Simulation summary

Calculations on rhombohedral sodium iridium selenide (NaIrSe$_2$) (space group R$\bar{3}$m, no. 166) with r2SCAN meta-GGA yield a formation energy of -0.72 eV/atom.